Computed values

Within r²SCAN, a (001) film of Pd6NiAl2 (about 12 Å thick ({110} on the underlying tetragonal axes), with Mg for the outermost Al) is found to have a magnetic moment of 0.1 μB per atom.
Within HSEsol, a sheet of CuAsF5 (C2/c, no. 15) (2 layers) (remark: not the ground state) is found to have a magnetic moment of 0.1 μB per atom.
MnBi2FeO6 (R-3, no. 148) was studied in GGA-PBEsol, where its magnetic moment equals 0.7 μB per atom.
Within GGA-PBEsol, Fe5W3B8 (C2, no. 5) is found to have a magnetic moment of 0.4 μB per atom.